Simulation summary

Q: What does HISS give for a Ga dangling bond (backed by two As and one O) with added F near the interface of Al2O3 on Ga-terminated GaAs(001) (depth 0.5 Å in GaAs from interface 2, between its lower cation-terminated (001) face and Al$_{2}$O$_{3}$) (remark: one site in one model; shallow levels aren't counted; a lower structure may be missing)?
A: The thermodynamically stable charge state for all Fermi levels in the GaAs gap is 0.00 e.